Calculated properties

At the ωB97X-D3(BJ) level, gaseous HfF(OH)3⁺ (doublet, cation of: fluorotrihydroxohafnium) shows a Hf-F distance of 1.882 Å, a shortest Hf-O distance (center to ligand) of 1.874 Å, a longest Hf-O distance (center to ligand) of 2.017 Å, a smallest F-Hf-O angle of 113 degrees, a largest F-Hf-O angle of 118 degrees and a smallest O-Hf-O angle of 68 degrees.

At the ωB97X-D3(BJ) level, gaseous HfFCl3⁻ (doublet, anion of: trichlorofluorohafnium) shows a Hf-F distance of 1.946 Å, a shortest Hf-Cl distance (center to ligand) of 2.428 Å, a longest Hf-Cl distance (center to ligand) of 2.439 Å, a smallest Cl-Hf-Cl angle of 95 degrees, a largest Cl-Hf-Cl angle of 146 degrees and a smallest Cl-Hf-F angle of 95 degrees.

At the ωB97X-D3(BJ) level, gaseous HfF(NMe2)⁺ (doublet, cation of: (dimethylamido)fluorohafnium) shows a Hf-F distance of 1.852 Å, a Hf-N distance of 1.926 Å and a F-Hf-N angle of 107 degrees.

According to ωB97X-D3(BJ), the exit-channel complex of the protolysis HfF$_{4}$(g) + HI(g) → HfF$_{3}$I(g) + HF(g) (total electron spin 0) has a Hf-F distance (bond that the reaction breaks) of 2.42 Å, a Hf-F Mayer bond order (bond that the reaction breaks) of 0.22, a H-I distance (bond that the reaction breaks) of 2.56 Å, a H-I Mayer bond order (bond that the reaction breaks) of 0.09, a Hf-I distance (bond that the reaction forms) of 2.74 Å and a Hf-I Mayer bond order (bond that the reaction forms) of 0.90.

According to PBE0-D3(BJ), gaseous HfF(OMe)3 has a Hf-F distance (centre to ligand) of 1.920 Å, a Hf-O distance (centre to ligand) of 1.906 Å, an intrinsic atomic orbital charge on the central Hf of 1.67 e and a Bader charge on the central Hf of 2.71 e.

At the ωB97X-D3(BJ) level, the product complex of the gas-phase ligand exchange HfF4 + Al(CH3)2Cl → HfClF3 + Al(CH3)2F (singlet) shows a Hf-F distance (bond that the reaction breaks) of 2.12 Å, a Hf-F Mayer bond order (bond that the reaction breaks) of 0.48, a Al-Cl distance (bond that the reaction breaks) of 4.37 Å, a Al-Cl Mayer bond order (bond that the reaction breaks) of 0.00, a Hf-Cl distance (bond that the reaction forms) of 2.33 Å and a Hf-Cl Mayer bond order (bond that the reaction forms) of 1.14.

According to ωB97X-D3(BJ), the transition state of the gas-phase protolysis HfF4 + HCl → HfClF3 + HF (singlet path) has a Hf-F distance (breaking bond) of 2.11 Å, a Hf-F Mayer bond order (breaking bond) of 0.54, a H-Cl distance (breaking bond) of 1.51 Å, a H-Cl Mayer bond order (breaking bond) of 0.55, a Hf-Cl distance (forming bond) of 2.63 Å and a Hf-Cl Mayer bond order (forming bond) of 0.51.

According to ωB97X-D3(BJ), gaseous HfF3Cl (name: chlorotrifluorohafnium) has a Hf-F distance (center to ligand) of 1.897 Å, a Hf-Cl distance of 2.338 Å, a Cl-Hf-F angle of 110 degrees and a F-Hf-F angle of 109 degrees.